Computed values

## O-vacancy defect near the interface of an amorphous Hf₀.₅Zr₀.₅O₂ film on amorphous SiO₂, distance to interface 1 = 2.7 Å, in a-Hf₀.₅Zr₀.₅O₂, neighbors 2 × Hf, 1 × Zr, EF − E_VBM(a-Hf₀.₅Zr₀.₅O₂) = 0, μ from the O₂ molecule
r2SCAN results
remark: one site in one model; not checked against measurements
formation energy (charge 0): 6.61 eV

## the reaction TiH(NH2)Cl* → Ti(NH2)Cl* + H* on N/Ti-terminated TiN(100)
rev-vdW-DF2 results
Ti-H distance in the transition state (breaking bond): 3.49 Å
magnitude of the transition state's imaginary frequency (rigid slab): 249 cm-1
net Bader charge on the adsorbate in the transition state: -0.51 e
zero-point correction to the forward barrier: -0.08 eV

## clean molybdenum (110) surface, reaction HfCl4 → HfCl3* + Cl* at a full inhibitor layer of ethanol (bound by EtOH → C2H5O* + ½ H2; 5.9 per nm²), supercell area of 1.54 nm²
rev-vdW-DF2//r2SCAN+rVV10 results
remark: not checked against measurements; a higher saddle may lie on the way; from a constrained structure, not a true saddle; includes a rearrangement of the surface; the inhibitors move aside, over an unknown barrier; the top may be a constrained point on the way into the layer
transition-state energy (relative to the separated reactants): 0.56 eV
shift of the transition-state energy by the inhibitor (inhibited less uninhibited surface, each at its best site): 3.40 eV

## gaseous BiPh2⁻, singlet, anion of: diphenylbismuth
ωB97X-D3(BJ) results
zero-point energy: 4.897 eV

## amorphous InGaZnO4, O atom (bonded to 2 In and 2 Ga at 2.06 to 2.42 Å), defect-free, quenched sample 1
LAK on r2SCAN geometries results
remark: such values missed their lab check; a learned potential made the glass
quadrupole coupling C_Q of ¹⁷O: 3.25 MHz

## Cp adsorbed on Al/Ni-terminated NiAl(110) precovered with 0.6 Ni(Cp) per nm², 1.64 nm² cell
rev-vdW-DF2 results
remark: this method missed its lab check on clean surfaces
formation energy (against CH4(g) and H2(g)): 5.41 eV

## adsorbed HfCl₄ on a bare α-Al₂O₃ (11̄02) surface, non-dissociative adsorption, θ = 0.82 nm⁻²
RPBE-D3//r2SCAN+rVV10 results
remark: not checked against measurements
adsorption energy (negative if bound): -2.97 eV

## pair of neutral Tc and Ir atoms in vacuum, lowest potential curve found, separated-atom asymptote set to zero
scalar-relativistic MP2 results
remark: not checked against measurements
interaction energy (0.35 Å apart): 11005.4 eV
interaction energy (0.4 Å apart): 7548.3 eV

## hydroxylated monoclinic HfO2(-111), with 2.3 terminal OH and 2.3 bridging OH per nm², reaction O-SiMe2(NMe2)* + H2O → O-SiMe2(OH)* + HNMe2 (co-reactant's ligand exchange; following O-H* + SiMe2(NMe2)2 → O-SiMe2(NMe2)* + HNMe2; the grafted Si is bonded to one O of the surface), 1.31 nm² cell
transition-state theory on ωB97M-V//r2SCAN+rVV10 results
remark: r2SCAN+rVV10 missed its lab check on barriers; a higher saddle may lie on the way; the barrier may be largely the molecule's release from another site
log10 of the rate of crossing the barrier in s⁻¹ (from the gas at 1 Torr, per free site, 300 °C): -11.5
log10 of the rate of crossing the barrier in s⁻¹ (from the gas at 1 Torr, per free site, 400 °C): -9.7
log10 of the rate constant of crossing the barrier in s⁻¹ (from the adsorbed state, 100 °C): -23.1
log10 of the rate constant of crossing the barrier in s⁻¹ (from the adsorbed state, 200 °C): -15.6
log10 of the rate constant of crossing the barrier in s⁻¹ (from the adsorbed state, 300 °C): -10.7
log10 of the rate constant of crossing the barrier in s⁻¹ (from the adsorbed state, 400 °C): -7.3

## monoclinic HfO₂(010) sandwiched between W(110) electrodes with 5.6 additional O atoms/nm², O atom (bonded to 4 Hf at 2.06 to 2.57 Å; 4.3 Å into the monoclinic HfO2(010) from the electrode's outer plane) in a stack
r2SCAN ΔSCF results
remark: atoms' shifts narrowly missed their lab check; one small model of the interface; the oxide's binding energies are probably too high
core-level O 1s binding energy (from the Fermi level, calibrated to one measured line): 531.08 eV

## hydroxylated w-ZnO(0001) with a bridging OH density of 5.6 nm⁻², band of the symmetric Si-C stretch of CH3 bonded to Si (one mode per cell) at the reacting site after the step O-H* + SiMe3(NMe2) → O-SiMe3* + HNMe2, simulation cell of 1.1 nm²
r2SCAN+rVV10 results
remark: the slab has an unscreened polarization field; the product may have lower forms
mean length of the stretching bonds: 1.879 Å
Cartesian force constant between the bond's two atoms (along the bond): 13.9 eV/Å²

## OH⁻-induced splitting of GeCl₂(OH)-OGeH₃ (GeO₂ model cluster) at its Ge–O bond under aqueous conditions, 1 M etchant, 3 more waters treated explicitly, associative channel
ωB97M-V/SMD//B3LYP-D4 results
remark: this method missed its lab check
gas-phase electronic part of the Gibbs energy barrier at 25 °C: 133.6 kJ/mol
continuum solvation part of the Gibbs energy barrier at 25 °C: -72.7 kJ/mol
zero-point part of the Gibbs energy barrier at 25 °C: -10.5 kJ/mol
thermal enthalpy part of the Gibbs energy barrier at 25 °C: -5.9 kJ/mol
entropic (-TΔS) part of the Gibbs energy barrier at 25 °C: 13.0 kJ/mol

## pristine Ru(0001) surface, reaction TiCl3* → TiCl2* + Cl* (further dissociation; following TiCl4 → TiCl3* + Cl*; the grafted Ti is bonded to three Ru of the surface), surface supercell of 1.01 nm²
r2SCAN+rVV10 results
zero-point correction to the reaction energy: 0.01 eV

## solid Ti(C9H7)(NMe2)Cl2 (C9H7 has SMILES c1cc[c-]2cccc2c1), molecular crystal, P212121, Z = 4 (primitive cell)
rev-vdW-DF2 results
remark: this method missed its lab check on differences between like compounds; this functional's sublimation energies depend on the pseudopotentials
static sublimation energy (no vibrations): 119.0 kJ/mol
sublimation enthalpy at 298 K (estimated as the static energy minus 2RT): 114.0 kJ/mol
energy to separate the crystal into unrelaxed molecules: 121.8 kJ/mol
energy change of a free molecule on relaxing from its shape in the crystal: -2.8 kJ/mol

## gaseous BeCl⁺, singlet, cation of: beryllium monochloride
ωB97X-D3(BJ) results
zero-point energy: 0.063 eV
harmonic wavenumber: 1013 cm-1

## tetragonal (P42/nmc) ZrO2 with Sc on 3.12% of the cation sites and Cl on 1.56% of the anion sites, stress-free, one quasi-random Zr31ScO63Cl cell
r2SCAN+rVV10 results
effective coordination number of Sc: 5.4
mean bond length of Sc: 2.065 Å
effective coordination number of Zr: 6.4
mean bond length of Zr: 2.145 Å
effective coordination number of O: 3.2
mean bond length of O: 2.143 Å